DFT results

Task: estimate the HSE06-D3(BJ)//r2SCAN+rVV10 result for the reaction O-H* + MoF6 → O-MoF5* + HF on methyl-terminated amorphous SiO$_{2}$ with residual OH (2.8 Si-CH$_{3}$ and 1.4 OH per nm²), a model of SiOCH (1.45 nm² of surface per supercell) (remark: not checked against measurements; one patch of a glass that a learned potential made; the slab may have a lower form).
Answer: E(adsorbed products) − E(separated reactants) -0.63 eV, E(separated products) − E(separated reactants) -0.38 eV and energy required to desorb the gaseous product 0.25 eV

Q: What does r2SCAN+rVV10//rev-vdW-DF2 give for the surface reaction CH$_{3}$C(CH)C(CH$_{3}$)CHO* + O* ⟶ CH$_{3}$C(C)C(CH$_{3}$)CHO* + OH* on the Ru(10$\bar{1}$5) slab (remark: not checked against measurements)?
A: The ΔE$_{r}$ (each adsorbed species calculated separately) is -0.30 eV.

Q: What does r2SCAN+rVV10//rev-vdW-DF2 give for MoOCl$_{2}$(ads) → MoOCl(ads) + Cl(ads) on the Mo(321) surface (remark: this method puts whole depositions too far uphill)?
A: The ΔE$_{r}$ (each adsorbed species calculated separately) is -0.70 eV.

Q: What does r2SCAN+rVV10 give for the reaction MoCl5 → MoCl4* + Cl* at a full inhibitor layer of C6H6 (bound by C6H6 → C6H5* + ½ H2; 2.7 per nm²), less one molecule per cell, on clean W(110) surface (1.48 nm² of surface per supercell) (remark: not checked against measurements)?
A: The E(adsorbed products) − E(separated reactants) is -5.90 eV.